{"compound": "MgZnPb₂Br₈", "space_group": "C2/m, no. 12", "method": "vdW-DF-cx+U", "calculated band gap [eV]": 2.63}
{"compound": "Cs₂PuBr₆", "space_group": "P3̄m1, no. 164", "method": "HSE06+SOC", "calculated band gap [eV]": 2.22}
{"compound": "YTiInAl", "space_group": "P4mm, no. 99", "method": "HSE06", "remark": "not the ground state", "calculated band gap [eV]": 0.00}
{"compound": "Cs₂AgTaSe₄", "space_group": "Fddd, no. 70", "method": "sX-LDA", "calculated band gap [eV]": 2.61}